Calculated properties

Crystal, Symmetry, Case, Theory, Result
NiCoGeSi, "Pmn21, #31", -0.75% [100] uniaxial strain, GGA-PBE, longest distance from Si to its first shell of neighbours 2.728 Å
SiGe, Pmma, +3% biaxial strain in the (010) plane, GGA-PBEsol, longest distance from Si to its first shell of neighbours 2.428 Å; strain normal to the (010) plane -1.326 %
RhSi, P21/c, -1.2% uniaxial strain along [001], GGA-PBE, longest distance from Si to its first shell of neighbours 2.817 Å; mean transverse strain 0.240 %
GeSi2O6, "C2, #5", -1.6% [001] uniaxial strain, GGA-PBEsol, longest distance from Si to its first shell of neighbours 1.641 Å; mean transverse strain 0.393 %